compound, case, functional, remark, result
low-density non-crystalline InGaZnO4 (mass density 5.24 g/cm³), "O atom (bonded to 1 In and 2 Ga; 3.06 Å from the defect) at an O vacancy holding one H (charge +1; as H on metal; the missing O was bonded to 2 Ga and 1 Zn; nearest metals Ga at 1.8 Å, Ga at 2.1 Å, Zn at 2.7 Å, In at 3.6 Å and In at 3.9 Å)", LAK on r²SCAN geometries, such values missed their lab check; a learned potential made the glass, ¹⁷O QCC (C_Q) -4.08 MHz
amorphous In-Ga-Zn-O (In:Ga:Zn = 3:1:2), "O atom (bonded to 2 In and 2 Zn at 1.94 to 2.16 Å), defect-free, quenched sample 5", HSE06 on r²SCAN geometries, such values missed their lab check; a learned potential made the glass, ¹⁷O QCC (C_Q) -1.90 MHz
amorphous In-Ga-Zn oxide (In:Ga:Zn = 1:1:2), "O atom (bonded to 2 In and 1 Zn; 2.99 Å from the defect) at interstitial H (charge -1; as H on metal; nearest metals In at 1.8 Å, In at 2.0 Å, In at 2.9 Å, Zn at 3.0 Å and Zn at 3.0 Å)", LAK on r²SCAN geometries, such values missed their lab check; a learned potential made the glass; usually not the lowest form at this charge; includes a lasting rearrangement of the glass, ¹⁷O QCC (C_Q) 5.04 MHz
Ga2O3 in the amorphous state, "O atom (bonded to 2 Ga; to 3 Ga without the defect; 3.17 Å from the defect) at an O vacancy (charge 0; the missing O was bonded to 3 Ga; nearest metals Ga at 1.3 Å, Ga at 1.7 Å, Ga at 3.0 Å, Ga at 3.2 Å and Ga at 3.3 Å)", LAK on r²SCAN geometries, such values missed their lab check; a learned potential made the glass; includes a lasting rearrangement of the glass, ¹⁷O QCC (C_Q) -4.67 MHz
amorphous In-Ga-Zn oxide (In:Ga:Zn = 2:1:2), "O atom (bonded to 2 In and 1 Ga; 2.06 Å from the defect) at an O vacancy (charge +2; the missing O was bonded to 1 Ga and 3 Zn; nearest metals Ga at 1.8 Å, Zn at 2.0 Å, Zn at 2.2 Å, Zn at 2.7 Å and In at 3.6 Å)", r²SCAN, such values missed their lab check; a learned potential made the glass, ¹⁷O QCC (C_Q) 4.75 MHz; asymmetry parameter of the nuclear quadrupole interaction 0.47
In2O3 in the amorphous state, "O atom (bonded to 3 In; 3.92 Å from the defect) at interstitial H (charge -1; as H on metal; nearest metals In at 1.9 Å, In at 1.9 Å, In at 2.6 Å, In at 2.6 Å and In at 3.8 Å)", LAK on r²SCAN geometries, such values missed their lab check; a learned potential made the glass; usually not the lowest form at this charge, ¹⁷O QCC (C_Q) 4.80 MHz
amorphous In-Ga-O with In:Ga = 2:1, "O atom (neighbours Ga at 1.89 Å (which has 4 O), Ga at 1.94 Å (4 O), In at 2.39 Å (6 O); 3.24 Å from the defect) at an O vacancy (charge 0; the missing O was bonded to 1 In and 2 Ga; nearest metals In at 1.7 Å, Ga at 1.8 Å, Ga at 2.5 Å, Ga at 3.3 Å and In at 3.4 Å)", LAK on r²SCAN geometries, such values missed their lab check; a learned potential made the glass; includes a lasting rearrangement of the glass, ¹⁷O QCC (C_Q) -4.11 MHz; asymmetry parameter of the nuclear quadrupole interaction 0.86
amorphous In-Ga-Zn-O (In:Ga:Zn = 4:2:3), "O atom (bonded to 2 Ga and 1 Zn; 1.99 Å from the defect) at interstitial H (charge -1; as a hydroxyl; nearest metals Ga at 2.4 Å, Zn at 2.5 Å, Ga at 2.8 Å, Ga at 2.9 Å and In at 3.0 Å)", HSE06 on r²SCAN geometries, "such values missed their lab check; a learned potential made the glass; it may ionize in a larger cell; metals trap two of the electrons, and in HSE06 such forms are almost never as stable as charge +1; includes a lasting rearrangement of the glass; the sign means little, as η is near 1", ¹⁷O QCC (C_Q) -3.35 MHz
amorphous In-Ga-Zn-O (In:Ga:Zn = 2:1:3), "O atom (bonded to 1 In, 1 Ga and 2 Zn at 1.90 to 2.19 Å), defect-free, quenched sample 1", LAK on r²SCAN geometries, such values missed their lab check; a learned potential made the glass, ¹⁷O QCC (C_Q) -1.31 MHz
amorphous In-Ga-Zn oxide (In:Ga:Zn = 5:1:3), "O atom (bonded to 3 In and 1 Zn; 3.86 Å from the defect) at interstitial H (charge -1; as H on metal; nearest metals In at 1.8 Å, Ga at 2.0 Å, Ga at 2.6 Å, Zn at 2.8 Å and In at 3.4 Å)", LAK on r²SCAN geometries, such values missed their lab check; a learned potential made the glass; usually not the lowest form at this charge, ¹⁷O QCC (C_Q) 2.56 MHz
amorphous In-Ga-Zn-O (In:Ga:Zn = 1:3:6), "O atom (bonded to 1 Ga and 3 Zn; 3.18 Å from the defect) at an O vacancy holding one H (charge -1; as H on metal; the missing O was bonded to 1 Ga and 3 Zn; nearest metals Ga at 1.7 Å, Zn at 2.0 Å, Zn at 2.7 Å, Zn at 3.1 Å and Zn at 3.2 Å)", r²SCAN, "such values missed their lab check; a learned potential made the glass; it may ionize in a larger cell; metals trap two of the electrons, and in HSE06 such forms are almost never as stable as charge +1", ¹⁷O QCC (C_Q) -2.52 MHz; asymmetry parameter of the nuclear quadrupole interaction 0.25
amorphous Ga-Zn-O with Ga:Zn = 1:2, "O atom (bonded to 2 Ga and 2 Zn; 3.04 Å from the defect) at an O vacancy (charge 0; the missing O was bonded to 2 Ga and 2 Zn; nearest metals Ga at 1.6 Å, Ga at 1.7 Å, Zn at 2.6 Å, Zn at 2.8 Å and Zn at 3.3 Å)", r²SCAN, such values missed their lab check; a learned potential made the glass; includes a lasting rearrangement of the glass, ¹⁷O QCC (C_Q) -2.64 MHz; asymmetry parameter of the nuclear quadrupole interaction 0.63
amorphous In-Ga-Zn-O (In:Ga:Zn = 1:3:2), "O atom (bonded to 1 In and 2 Ga at 1.79 to 2.04 Å), defect-free, quenched sample 5", HSE06 on r²SCAN geometries, such values missed their lab check; a learned potential made the glass, ¹⁷O QCC (C_Q) 4.64 MHz
amorphous In-Ga-Zn-O (In:Ga:Zn = 3:1:1), "O atom (bonded to 3 In and 1 Ga; 2.72 Å from the defect) at interstitial H (charge -1; as H on metal; nearest metals In at 1.8 Å, In at 2.2 Å, Ga at 2.9 Å, In at 3.0 Å and Zn at 3.7 Å)", HSE06 on r²SCAN geometries, such values missed their lab check; a learned potential made the glass; usually not the lowest form at this charge; includes a lasting rearrangement of the glass, ¹⁷O QCC (C_Q) 1.84 MHz
amorphous In-Ga-O with In:Ga = 1:1, "O atom (bonded to 2 In and 1 Ga; 3.19 Å from the defect) at an O vacancy (charge +2; the missing O was bonded to 2 In and 1 Ga; nearest metals In at 2.2 Å, In at 2.2 Å, Ga at 2.3 Å, Ga at 3.5 Å and Ga at 3.5 Å)", LAK on r²SCAN geometries, such values missed their lab check; a learned potential made the glass, ¹⁷O QCC (C_Q) 5.21 MHz
amorphous Ga-Zn oxide (Ga:Zn = 2:1), "O atom (bonded to 3 Ga at 1.85 to 2.00 Å), defect-free, quenched sample 2", r²SCAN, such values missed their lab check; a learned potential made the glass, ¹⁷O QCC (C_Q) 4.81 MHz; asymmetry parameter of the nuclear quadrupole interaction 0.33
amorphous In-Ga-O with In:Ga = 3:1, "O atom (bonded to 4 In; 3.62 Å from the defect) at an O vacancy holding two H (charge 0; as two H on metals; the missing O was bonded to 3 In; nearest metals In at 1.9 Å, In at 2.1 Å, In at 2.1 Å, In at 3.7 Å and In at 3.7 Å)", r²SCAN, such values missed their lab check; a learned potential made the glass, ¹⁷O QCC (C_Q) 3.05 MHz; asymmetry parameter of the nuclear quadrupole interaction 0.59
amorphous In-Ga-O with In:Ga = 1:2, "O atom (bonded to 3 Ga; 2.73 Å from the defect) at an O vacancy holding one H (charge +1; as H on metal; the missing O was bonded to 4 Ga; nearest metals Ga at 1.8 Å, Ga at 2.0 Å, Ga at 2.2 Å, Ga at 2.2 Å and Ga at 3.3 Å)", HSE06 on r²SCAN geometries, such values missed their lab check; a learned potential made the glass, ¹⁷O QCC (C_Q) 6.98 MHz
amorphous In-Ga-Zn-O (In:Ga:Zn = 1:1:4), "O atom (bonded to 2 In and 1 Ga; 3.54 Å from the defect) at interstitial H (charge -1; as a hydroxyl; nearest metals In at 2.4 Å, Zn at 2.5 Å, In at 2.6 Å, Zn at 2.6 Å and Ga at 3.5 Å)", r²SCAN, "such values missed their lab check; a learned potential made the glass; it may ionize in a larger cell; metals trap two of the electrons, and in HSE06 such forms are almost never as stable as charge +1", ¹⁷O QCC (C_Q) 4.28 MHz; asymmetry parameter of the nuclear quadrupole interaction 0.76
amorphous In-Zn-O with In:Zn = 1:3, "O atom (bonded to 1 In and 2 Zn; 2.68 Å from the defect) at an O vacancy holding one H (charge -1; as H on metal; the missing O was bonded to 2 In and 2 Zn; nearest metals Zn at 1.8 Å, In at 2.0 Å, In at 2.3 Å, Zn at 2.4 Å and Zn at 3.3 Å)", r²SCAN, "such values missed their lab check; a learned potential made the glass; it may ionize in a larger cell; metals trap two of the electrons, and in HSE06 such forms are almost never as stable as charge +1", ¹⁷O QCC (C_Q) 4.38 MHz; asymmetry parameter of the nuclear quadrupole interaction 0.20